Q: What does r2SCAN give for LaRh2In2 (P4/nmm)?
A: The CIE L* is 81, the CIELAB a* (+ red, − green) is -2, the CIELAB b* (+ yellow, − blue) is 2 and the chroma in the CIE L*a*b* colour space is 3.